Computed values

acetone adsorbed on bare TiN(100), adsorbed without dissociation, 0.86/nm²; r2SCAN+rVV10; total Bader charge summed over the adsorbate atoms, net of nuclear charge -1.01 e; change in work function on adsorption (ΔΦ) 0.55 eV
atomic Ni adsorbed on Al/Ni-terminated NiAl(110) precovered with 2.1 I per nm², slab cell with a surface area of 0.94 nm²; rev-vdW-DF2; q_Bader(ads) -0.58 e; ΔΦ_ads 0.00 eV; harmonic ν_max of the adsorbate 204 cm-1
Ru(EtCp)2 adsorbed on a free monolayer of h-BN, adsorbed without dissociation, 0.74/nm²; r2SCAN+rVV10; total Bader charge summed over the adsorbate atoms, net of nuclear charge -0.01 e; change in vacuum level on adsorption 0.03 eV
H(ads) on Rh(111) with 1.9 C5H4Et(ads) per nm² already present, slab cell with a surface area of 1.57 nm²; rev-vdW-DF2; q_Bader(ads) -0.18 e; ΔΦ_ads 0.01 eV; harmonic ν_max of the adsorbate 1116 cm-1
CH2C(C)CH2 adsorbed on Ru(0001); rev-vdW-DF2; q_Bader(ads) -0.72 e; work function change upon adsorption at one adsorbate per 1.02 nm² -0.44 eV; harmonic ν_max of the adsorbate 3100 cm-1
MoOF4 adsorbed on the Mo(110) surface precovered with 10.7 × 10^14 H atoms/cm², slab cell with a surface area of 1.12 nm²; rev-vdW-DF2; q_Bader(ads) -1.70 e; ΔΦ_ads 0.74 eV; harmonic ν_max of the adsorbate 612 cm-1
trimethyl(pyrrolidino)silane adsorbed on amorphous SiO2 with 4.1 Si-CH3 per nm², coverage 0.69 per nm², intact; r2SCAN+rVV10 (remark: one small patch, and a learned potential made the glass); total Bader charge summed over the adsorbate atoms, net of nuclear charge 0.02 e; change in vacuum level on adsorption 0.00 eV
EtCp adsorbed on Si-terminated IrSi(011) (axes b < a < c); rev-vdW-DF2; q_Bader(ads) -1.13 e; work function change upon adsorption at one adsorbate per 1.57 nm² -0.33 eV; harmonic ν_max of the adsorbate 3097 cm-1
SiCl4 on clean anatase TiO2(101), adsorbed without dissociation, 0.86/nm²; r2SCAN+rVV10 (remark: at best metastable, as a reacted form is lower in r2SCAN+rVV10); total Bader charge summed over the adsorbate atoms, net of nuclear charge 0.04 e; change in vacuum level on adsorption -0.39 eV
WF6 on amorphous Al2O3 with 7.2 OH/nm², adsorbed without dissociation, 0.90/nm²; r2SCAN+rVV10 (remark: one small patch, and a learned potential made the glass; the surface is metastable, as it has a lower form; a bond of the surface opens); total Bader charge summed over the adsorbate atoms, net of nuclear charge -0.25 e; change in vacuum level on adsorption 0.44 eV
PhSH adsorbed on bare Cu(111), coverage 1.14 per nm², intact; r2SCAN+rVV10; total Bader charge summed over the adsorbate atoms, net of nuclear charge 0.05 e; change in work function on adsorption (ΔΦ) -1.06 eV
atomic O adsorbed on GaN(0001), with three F for every four top Ga atoms, adsorbate loading of 0.95 per nm²; r2SCAN+rVV10 (remark: the slab has an unscreened polarization field; a bond of the surface opens); total Bader charge summed over the adsorbate atoms, net of nuclear charge -0.84 e; change in vacuum level on adsorption -0.50 eV; absolute Hirshfeld spin moment of the adsorbate 0.00 μ_B
HBr adsorbate on a hydroxylated Y2O3(111) surface (bixbyite structure) with a bridging OH coverage of 3.1 per nm², adsorbed without dissociation, 0.52/nm²; r2SCAN+rVV10 (remark: at best metastable, as a reacted form is lower in r2SCAN+rVV10); total Bader charge summed over the adsorbate atoms, net of nuclear charge -0.01 e; change in vacuum level on adsorption -0.12 eV
GaMe3 adsorbed on Ir(111), with a quarter layer of O in fcc hollows (2×2), adsorbed without dissociation, 0.98/nm²; r2SCAN+rVV10 (remark: at best metastable, as a reacted form is lower in r2SCAN+rVV10); total Bader charge summed over the adsorbate atoms, net of nuclear charge 0.07 e; change in work function on adsorption (ΔΦ) -0.30 eV
Hf(OEt)4 adsorbed on Si(100)-(2×1), with one OH and one H on each dimer, and every OH on the same side of the row, adsorbed without dissociation, 0.42/nm²; r2SCAN+rVV10 (remark: partly dissociated, with a bond stretched by over 18%; a bond of the surface opens); total Bader charge summed over the adsorbate atoms, net of nuclear charge -0.11 e; change in vacuum level on adsorption -0.13 eV
cyclo[CH2CH2CHCHCH] adsorbed on Ni/Si-terminated NiSi(010) (axes b < a < c); rev-vdW-DF2; q_Bader(ads) -1.70 e; work function change upon adsorption at one adsorbate per 1.16 nm² -0.62 eV; harmonic ν_max of the adsorbate 2975 cm-1
SiMe4 adsorbed on a free sheet of graphene, adsorbed without dissociation, 0.77/nm²; r2SCAN+rVV10; total Bader charge summed over the adsorbate atoms, net of nuclear charge 0.00 e; change in work function on adsorption (ΔΦ) 0.03 eV
benzene adsorbed on bare α-MoO3(010), adsorbed without dissociation, 0.77/nm²; r2SCAN+rVV10; total Bader charge summed over the adsorbate atoms, net of nuclear charge 0.07 e; change in vacuum level on adsorption -0.16 eV
Ru(EtCp)2 adsorbed on hydroxylated wurtzite ZnO(10-10), with 3.0 terminal OH, 3.0 bridging OH and 3.0 H2O per nm², adsorbed without dissociation, 0.75/nm²; r2SCAN+rVV10; total Bader charge summed over the adsorbate atoms, net of nuclear charge 0.03 e; change in vacuum level on adsorption -0.17 eV
AsH3 adsorbed on amorphous Si3N4 with 4.3 NH2 and 4.3 NH per nm², coverage 0.86 per nm², intact; r2SCAN+rVV10 (remark: one small patch, and a learned potential made the glass; the surface is metastable, as it has a lower form); total Bader charge summed over the adsorbate atoms, net of nuclear charge -0.01 e; change in vacuum level on adsorption 0.14 eV
CH3C(CH2)NC* on Ni(111); rev-vdW-DF2; q_Bader(ads) -0.61 e; work function change upon adsorption at one adsorbate per 0.85 nm² -0.67 eV; harmonic ν_max of the adsorbate 3040 cm-1
Ta(NMe2)5 adsorbed on hydroxylated monoclinic HfO2(-111), with 2.3 terminal OH, 2.3 bridging OH and 2.3 H2O per nm², adsorbed without dissociation, 0.76/nm²; r2SCAN+rVV10; total Bader charge summed over the adsorbate atoms, net of nuclear charge 0.07 e; change in vacuum level on adsorption -0.74 eV
cyclo[CH2CH2CHCHCH] adsorbed on Si/Ti-terminated C54-TiSi2(131) (axes a < b < c); rev-vdW-DF2; q_Bader(ads) -0.69 e; work function change upon adsorption at one adsorbate per 1.11 nm² -0.60 eV; harmonic ν_max of the adsorbate 3122 cm-1
Ni(CH2CHCH2) adsorbate on Ni-terminated δ-Ni2Si(100) (lattice axes b < a < c); rev-vdW-DF2; q_Bader(ads) -0.31 e; work function change upon adsorption at one adsorbate per 1.05 nm² -0.57 eV; harmonic ν_max of the adsorbate 3106 cm-1
clean RuAl(110) with adsorbed C2H4, adsorbed without dissociation, 1.00/nm²; r2SCAN+rVV10; total Bader charge summed over the adsorbate atoms, net of nuclear charge -0.46 e; change in work function on adsorption (ΔΦ) -0.36 eV
Al(C2H5)3I adsorbate on Al-terminated γ-TiAl (110); rev-vdW-DF2; q_Bader(ads) -0.84 e; work function change upon adsorption at one adsorbate per 1.37 nm² 0.35 eV; harmonic ν_max of the adsorbate 2991 cm-1
EtOH adsorbed on bare bixbyite In2O3(111), adsorbed without dissociation, 0.56/nm²; r2SCAN+rVV10; total Bader charge summed over the adsorbate atoms, net of nuclear charge 0.02 e; change in vacuum level on adsorption -0.41 eV
cyclo-[CCCHCHCH] on Si-terminated Mo3Si(110); rev-vdW-DF2; q_Bader(ads) -1.54 e; work function change upon adsorption at one adsorbate per 1.35 nm² -0.33 eV; harmonic ν_max of the adsorbate 3129 cm-1
O atom adsorbed on bare InAs(110), adsorbate loading of 0.64 per nm²; r2SCAN+rVV10 (remark: a bond of the surface opens); total Bader charge summed over the adsorbate atoms, net of nuclear charge -1.19 e; change in vacuum level on adsorption 0.08 eV; absolute Hirshfeld spin moment of the adsorbate 0.00 μ_B
AlCl3 on defective single-layer MoS2 (unsupported), with 1 in 16 S sites of the top S layer vacant, adsorbed without dissociation, 0.72/nm²; r2SCAN+rVV10; total Bader charge summed over the adsorbate atoms, net of nuclear charge 0.01 e; change in vacuum level on adsorption 0.67 eV
adsorbed CH on Al3Sc(111) (mixed Al/Sc termination, Al precoverage 13.8 nm⁻²), slab cell with a surface area of 1.16 nm²; rev-vdW-DF2; q_Bader(ads) -2.09 e; ΔΦ_ads -0.14 eV; harmonic ν_max of the adsorbate 2910 cm-1
bare GaSb(110) with adsorbed AlMe2Cl, adsorbed without dissociation, 0.63/nm²; r2SCAN+rVV10; total Bader charge summed over the adsorbate atoms, net of nuclear charge -0.02 e; change in vacuum level on adsorption 0.04 eV